{"compound": "a free-standing (001) film of 6 cation layers cut from polar orthorhombic (Pca21) Hf0.5Zr0.5O2", "system": "polar axis c, Hf and Zr in alternate planes, 1×2 cell, with 2 × (OH⁻ added on the positive face and H⁺ added on the negative face), doped with 2 Nd for Hf and 1 O vacancy per 53 Å² cell, dopants in the outermost cation layer at the polarization's positive face", "method": "r2SCAN+rVV10", "remark": "this method missed its lab check; includes a lasting rearrangement of the host; the doped film is only metastable with the dopants in the middle; includes a rearrangement of a face with the dopants in the middle", "segregation energy from the film's middle (negative if favorable) [eV per Nd]": -0.679}